When CaZn2Ga (R-3m) (on the lattice of CaCu2Ga) is calculated with PET-OMAD-S (machine-learned potential), the arithmetic mean of the Voigt and Reuss shear moduli is 36.20 GPa, the Hill-averaged Young's modulus is 91.84 GPa, the single-crystal elastic constant C11 is 152.2 GPa, the single-crystal elastic constant C12 is 47.73 GPa, the single-crystal elastic constant C13 is 31.93 GPa and the single-crystal elastic constant C33 is 91.10 GPa.

When Ag2InGaS4 (I-42m) is calculated with DFT (PBEsol), the arithmetic mean of the Voigt and Reuss shear moduli is 19.08 GPa, the Hill-averaged Young's modulus is 52.34 GPa, the single-crystal elastic constant C11 is 80.51 GPa, the single-crystal elastic constant C12 is 60.87 GPa and the single-crystal elastic constant C13 is 60.27 GPa.

When BiOS (I4/mmm) is calculated with DFT (PBEsol), the arithmetic mean of the Voigt and Reuss shear moduli is 17.95 GPa, the Hill-averaged Young's modulus is 50.12 GPa, the single-crystal elastic constant C11 is 147.5 GPa, the single-crystal elastic constant C12 is 87.00 GPa and the single-crystal elastic constant C13 is 39.85 GPa.

When Ba2Ca2CuZn (Amm2) is calculated with PET-OMat-S (machine-learned potential), the arithmetic mean of the Voigt and Reuss shear moduli is 9.36 GPa, the Hill-averaged Young's modulus is 23.85 GPa, the VRH Poisson's ratio is 0.273, the longitudinal wave speed cL in a polycrystal is 2.898 km/s, the polycrystalline transverse sound velocity is 1.618 km/s and the Debye temperature from elastic constants is 160.3 K.

We ran DFT (PBEsol) on CaPbTeO6 (P312) (on the lattice of SrPbTeO6) and found that its arithmetic mean of the Voigt and Reuss shear moduli is 31.82 GPa, its Hill-averaged Young's modulus is 81.59 GPa, its single-crystal elastic constant C11 is 162.0 GPa, its single-crystal elastic constant C12 is 80.98 GPa and its single-crystal elastic constant C13 is 22.24 GPa.

When HgS (R3m) (same cell size and shape as CdS) is calculated with r2SCAN meta-GGA, the arithmetic mean of the Voigt and Reuss shear moduli is 13.02 GPa, the Hill-averaged Young's modulus is 36.64 GPa, the single-crystal elastic constant C11 is 85.17 GPa, the single-crystal elastic constant C12 is 60.11 GPa, the single-crystal elastic constant C13 is 52.04 GPa and the single-crystal elastic constant C33 is 94.24 GPa.

When FIrSe (P3m1) (same cell size and shape as IrSF) is calculated with PET-MAD-S 1.6+D3(BJ) (machine-learned potential), the arithmetic mean of the Voigt and Reuss shear moduli is 33.44 GPa, the Hill-averaged Young's modulus is 89.65 GPa, the single-crystal elastic constant C11 is 205.4 GPa, the single-crystal elastic constant C12 is 106.6 GPa, the single-crystal elastic constant C13 is 66.37 GPa and the single-crystal elastic constant C33 is 81.28 GPa.

We ran PET-MAD-S 1.6 (machine-learned potential) on CLu4SSe (Imma) and found that its arithmetic mean of the Voigt and Reuss shear moduli is 67.08 GPa, its Hill-averaged Young's modulus is 159.5 GPa, its VRH Poisson's ratio is 0.189, its longitudinal wave speed cL in a polycrystal is 4.416 km/s, its polycrystalline transverse sound velocity is 2.734 km/s and its Debye temperature from elastic constants is 321.5 K.

When ordered CsK0.5Rb0.5Te3 (Cm) is calculated with PET-OMAD-S (machine-learned potential), the arithmetic mean of the Voigt and Reuss shear moduli is 8.17 GPa, the Hill-averaged Young's modulus is 20.97 GPa, the VRH Poisson's ratio is 0.284, the longitudinal wave speed cL in a polycrystal is 2.384 km/s, the polycrystalline transverse sound velocity is 1.310 km/s and the Debye temperature from elastic constants is 126.8 K.

When Al3Co3Li3Nb2Ta (Cc) is calculated with DFT (PBEsol), the arithmetic mean of the Voigt and Reuss shear moduli is 84.79 GPa, the Hill-averaged Young's modulus is 210.8 GPa, the highest phonon frequency at q = 0 for the cell used in the calculation is 528.3 cm^-1, the total energy with respect to the Imm2 configuration with 100% unlike-atom pairs is 161.8 meV per atom, the VRH Poisson's ratio is 0.243 and the longitudinal wave speed cL in a polycrystal is 6.092 km/s.

We ran PET-OMat-S (machine-learned potential) on Al4CoNi2Pt (I4mm) and found that its arithmetic mean of the Voigt and Reuss shear moduli is 51.85 GPa, its Hill-averaged Young's modulus is 140.7 GPa, its single-crystal elastic constant C11 is 270.0 GPa, its single-crystal elastic constant C12 is 65.59 GPa, its single-crystal elastic constant C13 is 154.5 GPa and its single-crystal elastic constant C33 is 180.9 GPa.

When RbAg2TlSe2 (C2/m) is calculated with PET-MAD-S 1.6 (machine-learned potential), the arithmetic mean of the Voigt and Reuss shear moduli is 15.33 GPa, the Hill-averaged Young's modulus is 39.77 GPa, the highest phonon frequency at q = 0 for the cell used in the calculation is 184.0 cm^-1, the total energy with respect to the P-3m1 configuration with 25% unlike-atom pairs is 10.94 meV per atom, the VRH Poisson's ratio is 0.297 and the longitudinal wave speed cL in a polycrystal is 2.851 km/s.

We ran MACE-MPA-0 (machine-learned potential) on Ga2O6SbSc (R3) and found that its arithmetic mean of the Voigt and Reuss shear moduli is 30.09 GPa, its Hill-averaged Young's modulus is 82.77 GPa, its single-crystal elastic constant C11 is 211.4 GPa, its single-crystal elastic constant C12 is 128.1 GPa, its single-crystal elastic constant C13 is 52.54 GPa and its single-crystal elastic constant C33 is 149.8 GPa.

We ran PET-OMat-S (machine-learned potential) on Sc4BiSe3 (Pmmm) and found that its arithmetic mean of the Voigt and Reuss shear moduli is 34.53 GPa, its Hill-averaged Young's modulus is 89.35 GPa, its VRH Poisson's ratio is 0.294, its longitudinal wave speed cL in a polycrystal is 4.512 km/s, its polycrystalline transverse sound velocity is 2.439 km/s and its Debye temperature from elastic constants is 287.6 K.

When Li4Ta3NbO12 (Im-3m) is calculated with SevenNet-0 (machine-learned potential), the arithmetic mean of the Voigt and Reuss shear moduli is 89.18 GPa, the Hill-averaged Young's modulus is 232.2 GPa, the single-crystal elastic constant C11 is 418.0 GPa, the single-crystal elastic constant C12 is 83.68 GPa, the single-crystal elastic constant C44 is 56.93 GPa and the VRH Poisson's ratio is 0.302.

We ran PET-MAD-S 1.6 (machine-learned potential) on GaAlNBi (P3m1) and found that its arithmetic mean of the Voigt and Reuss shear moduli is 27.88 GPa, its Hill-averaged Young's modulus is 73.20 GPa, its single-crystal elastic constant C11 is 157.3 GPa, its single-crystal elastic constant C12 is 71.25 GPa, its single-crystal elastic constant C13 is 11.98 GPa and its single-crystal elastic constant C33 is 110.2 GPa.

When PbTeO3 (P21/c) is calculated with MACE-MPA-0 (machine-learned potential), the arithmetic mean of the Voigt and Reuss shear moduli is 12.50 GPa, the Hill-averaged Young's modulus is 30.75 GPa, the VRH Poisson's ratio is 0.231, the longitudinal wave speed cL in a polycrystal is 2.336 km/s, the polycrystalline transverse sound velocity is 1.382 km/s and the Debye temperature from elastic constants is 169.5 K.

When MgRu4Ti3 (R-3m) is calculated with SevenNet-0 (machine-learned potential), the arithmetic mean of the Voigt and Reuss shear moduli is 45.67 GPa, the Hill-averaged Young's modulus is 125.8 GPa, the single-crystal elastic constant C11 is 238.7 GPa, the single-crystal elastic constant C12 is 148.0 GPa, the single-crystal elastic constant C13 is 141.4 GPa and the single-crystal elastic constant C33 is 211.7 GPa.

We ran DFT (PBEsol) on BiCa3Na3Sb2 (P-62m) and found that its arithmetic mean of the Voigt and Reuss shear moduli is 22.95 GPa, its Hill-averaged Young's modulus is 55.94 GPa, its single-crystal elastic constant C11 is 59.46 GPa, its single-crystal elastic constant C12 is 16.52 GPa and its single-crystal elastic constant C13 is 19.43 GPa.

We ran MACE-MPA-0 (machine-learned potential) on NbTaW5 (Fmm2) and found that its arithmetic mean of the Voigt and Reuss shear moduli is 120.7 GPa, its Hill-averaged Young's modulus is 322.4 GPa, its VRH Poisson's ratio is 0.336, its longitudinal wave speed cL in a polycrystal is 5.354 km/s, its polycrystalline transverse sound velocity is 2.663 km/s and its Debye temperature from elastic constants is 348.6 K.

We ran PET-OMat-S (machine-learned potential) on Ag4AuNi (P4/mmm) and found that its arithmetic mean of the Voigt and Reuss shear moduli is 7.92 GPa, its Hill-averaged Young's modulus is 22.99 GPa, its single-crystal elastic constant C11 is 80.82 GPa, its single-crystal elastic constant C12 is 80.30 GPa, its single-crystal elastic constant C13 is 74.63 GPa and its single-crystal elastic constant C33 is 94.92 GPa.

When Al2CdMn (I4/mmm) is calculated with MACE-MPA-0 (machine-learned potential) (remark: not the ground state), the arithmetic mean of the Voigt and Reuss shear moduli is 25.42 GPa, the Hill-averaged Young's modulus is 68.91 GPa, the single-crystal elastic constant C11 is 114.8 GPa, the single-crystal elastic constant C12 is 87.02 GPa, the single-crystal elastic constant C13 is 47.60 GPa and the single-crystal elastic constant C33 is 125.4 GPa.

We ran HSE06 hybrid DFT on Ga5Ru4Zn (P4/mmm) (remark: doubtful) and found that its arithmetic mean of the Voigt and Reuss shear moduli is 84.28 GPa, its Hill-averaged Young's modulus is 219.4 GPa, its single-crystal elastic constant C44 is 67.38 GPa, its VRH Poisson's ratio is 0.302, its longitudinal wave speed cL in a polycrystal is 5.483 km/s and its polycrystalline transverse sound velocity is 2.921 km/s.

We ran PET-OMAD-S (machine-learned potential) on PtSbSe (Pmn21) and found that its arithmetic mean of the Voigt and Reuss shear moduli is 24.04 GPa, its Hill-averaged Young's modulus is 66.81 GPa, its structural energy difference relative to the P213 form is 27.98 meV per atom, its VRH Poisson's ratio is 0.389, its longitudinal wave speed cL in a polycrystal is 3.657 km/s and its polycrystalline transverse sound velocity is 1.557 km/s.

When AgBr6RbSi (P312) is calculated with DFT (PBEsol), the arithmetic mean of the Voigt and Reuss shear moduli is 4.04 GPa, the Hill-averaged Young's modulus is 11.05 GPa, the single-crystal elastic constant C11 is 26.16 GPa, the single-crystal elastic constant C12 is 17.49 GPa and the single-crystal elastic constant C13 is 9.02 GPa.

When Pd4Si5V (P3m1) is calculated with MACE-MPA-0 (machine-learned potential), the arithmetic mean of the Voigt and Reuss shear moduli is 18.05 GPa, the Hill-averaged Young's modulus is 51.76 GPa, the single-crystal elastic constant C11 is 137.3 GPa, the single-crystal elastic constant C12 is 124.2 GPa, the single-crystal elastic constant C13 is 113.3 GPa and the single-crystal elastic constant C33 is 227.1 GPa.

We ran rev-vdW-DF2 on ZrSeS4 (P2/m) and found that its arithmetic mean of the Voigt and Reuss shear moduli is 23.52 GPa, its Hill-averaged Young's modulus is 57.86 GPa and its VRH Poisson's ratio is 0.230.

When Hg3Se5TeZn3 (P3m1) is calculated with Stillinger-Weber (force field), the arithmetic mean of the Voigt and Reuss shear moduli is 21.74 GPa, the Hill-averaged Young's modulus is 58.15 GPa, the single-crystal elastic constant C11 is 95.92 GPa, the single-crystal elastic constant C12 is 46.98 GPa, the single-crystal elastic constant C13 is 40.86 GPa and the single-crystal elastic constant C33 is 87.58 GPa.

We ran MACE-MPA-0 (machine-learned potential) on CoFeIr8 (Cmmm) and found that its arithmetic mean of the Voigt and Reuss shear moduli is 191.2 GPa, its Hill-averaged Young's modulus is 482.3 GPa, its VRH Poisson's ratio is 0.261, its longitudinal wave speed cL in a polycrystal is 5.480 km/s, its polycrystalline transverse sound velocity is 3.117 km/s and its Debye temperature from elastic constants is 428.6 K.

We ran PET-OMat-S (machine-learned potential) on Al3MoTi4 (P4/mmm) and found that its arithmetic mean of the Voigt and Reuss shear moduli is 35.94 GPa, its Hill-averaged Young's modulus is 97.95 GPa, its single-crystal elastic constant C11 is 142.3 GPa, its single-crystal elastic constant C12 is 123.0 GPa, its single-crystal elastic constant C13 is 105.9 GPa and its single-crystal elastic constant C33 is 127.0 GPa.

When Pb7Se8Sn (Fm-3m) (same cell size and shape as Pb7SnS8) is calculated with MACE-MPA-0 (machine-learned potential), the arithmetic mean of the Voigt and Reuss shear moduli is 23.03 GPa, the Hill-averaged Young's modulus is 62.49 GPa, the single-crystal elastic constant C11 is 164.4 GPa, the single-crystal elastic constant C12 is 26.93 GPa, the single-crystal elastic constant C44 is 8.68 GPa and the VRH Poisson's ratio is 0.357.

We ran SevenNet-l3i5 (machine-learned potential) on CaYZn2Ga2 (P-3m1) and found that its arithmetic mean of the Voigt and Reuss shear moduli is 24.31 GPa, its Hill-averaged Young's modulus is 63.39 GPa, its single-crystal elastic constant C11 is 114.9 GPa, its single-crystal elastic constant C12 is 51.44 GPa, its single-crystal elastic constant C13 is 37.30 GPa and its single-crystal elastic constant C33 is 51.83 GPa.